Calculated properties

Crystal	Symmetry	Case	Functional	Remark	Result	observed
SrAl intermetallic	Cmcm	-	DFT-PBEsol	-	atomic volume 32.6 Å³/atom	-
Ba₂Ag₅LaSe₅S	Cm	-	DFT-PBEsol	without LO-TO splitting	highest Γ-point phonon frequency 230 cm^-1	-
LaPtPdAu	Pmmm	-	PET-OMAD-S (machine-learned potential)	-	bulk modulus B 123 GPa	-
C	Fd-3m	-1.2% uniaxial strain along [111]	DFT-PBEsol	-	static dielectric constant ε_0 5.8	unstrained C (diamond, Fd-3m): static permittivity = 5.6 (293 K)
cadmium tin selenide Cd₂SnSe₄	I4̄2m	-	DFT (LDA)	-	formation energy from the elements -0.42 eV atom⁻¹	-
Pb2Ge2STe3	R3m	-	DFT-PBEsol	-	atomic volume 27.7 Å³/atom	-
titanium selenide Ti₃Se	Cmcm	-	DFT-HSE06	without LO-TO splitting	highest Γ-point phonon frequency 320 cm^-1	-
L12 PtPd3	Pm-3m	-	PBEsol+DMFT	-	highest long-lived on-site d-electron moment in the paramagnetic (PM) phase 0.091 μ_B; largest instantaneous d-electron local moment 0.743 μ_B; quasiparticle mass enhancement 1.119	-